DFT results

Calculations on H_i-C_O in m-hafnium oxide (O sublattice position coordinated by 3 Hf atoms, mean separation 2.08 Å, total spin magnetization 0 μB (charge state +3), 1 μB (charge state +2), metastable state of the +3 defect) with DD-r2SCAN (remark: it has rearranged away from the named sites; one charge is never the lowest (negative U); one vibration describes it poorly; the host also self-traps holes; such values missed their lab check) yield an emission width at 0 K (hole capture at charge +2) of 0.41 eV.